PBEsol ΔSCF on r²SCAN+rVV10 geometries predicts that a C atom (bonded to H and C, and to O of the surface) of intact adsorbed C2H2 on clean α-Al$_2$O$_3$(0001) surface (surface coverage 0.73 nm⁻²) (remark: not checked against measurements) has a C 1s CLS vs. gaseous C$_2$H$_2$ (C site bonded to H and C) of -0.79 eV.

HSE06 ΔSCF on r²SCAN+rVV10 geometries gives a C atom (in C3H9O3Si; bonded to 3 H and O; one of 3 alike) of the adsorbed product of the step O-H* + SiPh(OMe)3 → O-Si(OMe)3* + C6H6 on silanol-terminated SiO$_2$ (α-cristobalite, (101) face) with 4.9 single ≡Si–OH sites per nm² (surface coverage 0.61 nm⁻²) (remark: not checked against measurements; the product may have lower forms) a C 1s core-level shift vs. C bonded to 3 H and O in gas-phase SiPh(OMe)3 of 0.29 eV.